PBEsol on HSE06 geometries run on wurtzite GaN (P63mc), Ca on Ga's site next to interstitial F, charge -1, spin 1/2, about C1 symmetry, nucleus: Ga with 4 N at 1.93 to 1.95 Å, 4.5 Å from the atom with the most spin finished: e²qQ/h for ⁶⁹Ga = -5.07 MHz, atomic spin population (Voronoi partitioning) = 0.010 electrons
DD-PBE0 on HSE06 geometries run on beta-gallium oxide (C2/m), Ca(Ga)–N(O) pair, charge +3, spin 1/2, on the O site with 3 Ga at a mean 1.91 Å and the Ga site with 6 O at a mean 2.00 Å, about C1 symmetry, nucleus: Ga with 5 O at 1.84 to 2.15 Å, 2.72 Å from the atom with the most spin finished: e²qQ/h for ⁶⁹Ga = 37.0 MHz, atomic spin population (Voronoi partitioning) = 0.005 electrons